hybrid DFT (HSE06) gives a C-on-N substitution neighboring a C-on-N substitution in c-boron nitride (charge +1, spin 1/2, about C2v symmetry, nucleus: B with 2 N at 1.51 Å and 2 C at 1.59 Å, 1.59 Å from the atom with the most spin) a ¹¹B quadrupolar coupling constant C$_{Q}$ of 0.88 MHz, an EFG asymmetry parameter η of 0.07, a Voronoi atomic spin population ρ of -0.017 electrons, an atomic s spin population ρ$_{s}$ (PAW sphere) of -0.002 electrons and a p-orbital spin population in the atom's PAW sphere of -0.020 electrons.
r²SCAN on HSE06 geometries predicts that B on Mg's site next to F on O's site in MgO (Fm-3m) (charge +1, spin 1/2, about Cs symmetry, nucleus: B with 3 O at 1.51 to 1.53 Å and 3 Mg at 2.53 to 2.54 Å, part of the defect and with the most spin) has a ¹¹B quadrupolar coupling constant C$_{Q}$ of -1.38 MHz and a Voronoi atomic spin population ρ of 0.644 electrons.
hybrid DFT (HSE06) gives a B-on-Si substitution neighboring Si on the Hf site in tetragonal hafnium(IV) silicate (I4$_{1}$/amd, No. 141) (charge -2, spin 1/2, about Cs symmetry, nucleus: B with 4 O at 1.46 to 1.54 Å, part of the defect, 2.41 Å from the atom with the most spin) a ¹¹B quadrupolar coupling constant C$_{Q}$ of 0.73 MHz, an EFG asymmetry parameter η of 0.59, a Voronoi atomic spin population ρ of 0.001 electrons and a p-orbital spin population in the atom's PAW sphere of -0.001 electrons.
r²SCAN on HSE06 geometries gives a B-on-C substitution neighboring a N-on-C substitution in 3C-carborundum (F-43m, No. 216) (3C polytype, charge +1, spin 1/2, about Cs symmetry, nucleus: B with 4 Si at 1.91 to 1.98 Å, part of the defect and with the most spin) a ¹¹B quadrupolar coupling constant C$_{Q}$ of 1.68 MHz and a Voronoi atomic spin population ρ of 0.285 electrons.
r²SCAN on HSE06 geometries predicts that a B-on-Al substitution neighboring a Mg-on-Al substitution in wurtzite aluminium nitride (charge +1, spin 1, about Cs symmetry, nucleus: B with 3 N at 1.48 to 1.53 Å, part of the defect, 2.76 Å from the atom with the most spin) has a ¹¹B quadrupolar coupling constant C$_{Q}$ of 3.61 MHz and a Voronoi atomic spin population ρ of -0.002 electrons.